{"compound": "PbHg3S4", "space_group": "P-43m", "method": "DFT-PBEsol", "volume per atom [Å³ per atom]": 27.6}
{"compound": "Be3CdS3Se", "space_group": "Pmm2", "method": "DFT-r2SCAN", "volume per atom [Å³ per atom]": 17.5}